{"compound": "MgTi2Mo", "space_group": "P4/mmm", "system": "(1 1 0)-oriented surface, t_film = 11.4 Å", "method": "r²SCAN+rVV10", "density of states within about 0.2 eV of the Fermi energy [states/eV per atom]": 1.190}
{"compound": "WMoRh2", "space_group": "Pmm2", "system": "neutral V_Rh center (site 2 of 2), 32-site supercell, all Δμ = 0 relative to the elemental phases", "method": "SevenNet-l3i5 (machine-learned potential)", "defect formation enthalpy ΔHf [eV]": 2.37}
{"compound": "CaCuSb", "space_group": "P6_3/mmc", "method": "GAM", "density of states within about 0.2 eV of the Fermi energy [states/eV per atom]": 0.099}
{"compound": "VPt8", "system": "(110) thin film, t ≈ 12 Å, outermost Pt atoms replaced with Au", "method": "DFT-r2SCAN", "work function [eV]": 5.11}
{"compound": "Bi2Ge3O9", "space_group": "P63/m", "system": "Be substituting for Bi, 1 in 4", "method": "DFT-PBEsol", "remark": "doubtful", "total spin moment per cell [Bohr magnetons]": 0.464, "maximum local spin moment [Bohr magnetons]": 0.031}
{"compound": "Mg2Si", "space_group": "P4/nmm", "system": "neutral O_i center, 24 atoms/cell", "method": "vdW-DF", "density of states within about 0.4 eV of the Fermi energy [states/eV per atom]": 0.219}
{"compound": "Hg2Zn3Se3Te2", "space_group": "Cm", "system": "Fe substituting for Zn (site 1 of 3), 1 in 9", "method": "GAM", "total spin moment per cell [Bohr magnetons]": 4.075, "maximum local spin moment [Bohr magnetons]": 3.300}
{"compound": "InSiTe3", "system": "Ga substituting for In in a sheet, 1 in 6", "method": "DFT-HSE06", "remark": "doubtful: it includes the strain energy of another functional's geometry", "substitutional energy [eV]": 0.50}